SrPtPoO6 (P312) / r2SCAN / lattice constant a 5.384 Å / lattice parameter c 5.378 Å
Y4Lu4C3N (C2/m) / HSE06 / DOS near EF (about ±0.4 eV) 0.409 states/eV per atom / excess enthalpy over a mechanical mixture of R-3m Y8C3N and R-3m Lu8C3N -0.143 meV/atom
ZrSnS4 (C2/m), sheet, 2 layers / r2SCAN+D3(BJ) / hole effective mass (harmonic mean over directions) 0.383 m₀
Rb2KAg3C6 (C2/m) / PBEsol / hole effective mass (harmonic mean over directions) 0.963 m₀ / Voigt–Reuss–Hill shear modulus 14.96 GPa / VRH Young's modulus 38.68 GPa / max. Γ phonon freq. (computed cell) 1979 cm^-1 / excess enthalpy over a mechanical mixture of P4/mmm KAgC2 and P4/mmm RbAgC2 2.442 meV/atom / Poisson's ratio from the Hill-averaged bulk and shear moduli 0.293
In2Ga4PAs5 (P3m1), germanium-for-indium substitution (Ge(In)) (next to 1 As and 3 P), sublattice concentration 1/8 / PBEsol (remark: doubtful) / substitutional energy 0.81 eV
Pt5SnP (P4/mmm), nickel-for-platinum substitution (Ni(Pt)) (11-fold site), sublattice concentration 1/20 / PBEsol / DOS near EF (about ±0.4 eV) 0.378 states/eV per atom
SrCaPb (Pnma), sodium-for-calcium substitution (Na(Ca)), 12.5% Na doping / r2SCAN / lattice constant a 8.376 Å / unit cell dimension b 5.238 Å / lattice parameter c 9.706 Å / mean dopant–neighbour distance over the 4 closest atoms 3.284 Å / atomic volume change ΔΩ/Ω0 -0.667 %
AgAsS (Pnma) / HSEsol / calculated largest energy gap near the Fermi level 0.576 eV / calculated gap between the highest occupied and lowest unoccupied levels 0.576 eV
SrZrGeO5 (C2/c), neutral interstitial lithium atom (Li(i)), 32-atom supercell / mBEEF / calculated largest energy gap near the Fermi level 4.304 eV / calculated gap between the highest occupied and lowest unoccupied levels 0.000 eV
Ni3Si4 (11-20) (R-3m), 9.0-Å-thick slab / r2SCAN / ⟨dNN⟩ 2.245 Å / vertical distance between the film's topmost and bottommost nuclei 7.293 Å / shortest interatomic contact 2.191 Å
SrPdAuAs2 (P4/nmm) / PBEsol / elastic stiffness coefficient c33 144.5 GPa / elastic stiffness coefficient c44 29.85 GPa / Poisson's ratio from the Hill-averaged bulk and shear moduli 0.363 / longitudinal wave speed cL in a polycrystal 3.869 km/s / vt (polycrystal) 1.796 km/s / ΘD (elastic) 220.5 K
Ti3WCo2 (P4/mmm), neutral Co vacancy, 24-atom cell / PBEsol / DOS near EF (about ±0.4 eV) 0.958 states/eV per atom
Ca2Pt4AgGa3 (P-4m2) / optB88-vdW / DOS near EF (about ±0.4 eV) 0.364 states/eV per atom
Pd4AuIn (C2/m), (010) surface, 3.9 Å film / MVS / work function Φ 4.73 eV
MnFePtNi3 (110) (P4mm), 7.4-Å-thick slab / vdW-DF-cx / work function Φ 4.61 eV
Pd20Ag3Au (I4/mmm) / EAM (force field) / Voigt–Reuss–Hill shear modulus 44.95 GPa / VRH Young's modulus 124.3 GPa / max. Γ phonon freq. (computed cell) 210.9 cm^-1 / excess enthalpy over a mechanical mixture of P4/mmm Pd5Au and P4/mmm Pd5Ag -0.194 meV/atom / Poisson's ratio from the Hill-averaged bulk and shear moduli 0.383 / longitudinal wave speed cL in a polycrystal 4.411 km/s
MgCdS2 (Pmc2_1) / HSE06 / cell volume per atom 24.0 Å³ per atom
CsRb2Au3As2 (R-3m), neutral vacancy on the arsenic sublattice (V(As)), 32-atom host supercell, chemical potentials taken from the elemental phases / MACE-MPA-0 (machine-learned potential) / defect formation energy 1.67 eV
Ca4Rh2Zn3 (001) (C2/m), 13.1-Å-thick slab / SG4 (remark: doubtful: it includes the strain energy of another functional's geometry) / E_surf 0.60 J/m²
Ca2LaAlN (P4/mmm), neutral vacancy on the aluminum sublattice (V(Al)), 30-atom host supercell, chemical potentials taken from the elemental phases / PBEsol / defect formation energy 0.80 eV
VNi3 (P6_3/mmc) / HSE06 / calculated VBM–CBM gap 0.00 eV
MgAu2F8 (C2/m), sheet, 1 layer / LDA / CBM depth below vacuum 6.34 eV
CdSn3Se4 (10-10) (R-3m), 6.0-Å-thick slab / r2SCAN / calculated VBM–CBM gap 0.17 eV
Ti5GeSb2 (101) (I4/mcm), 11.5-Å-thick slab / r2SCAN / E_surf 1.54 J/m²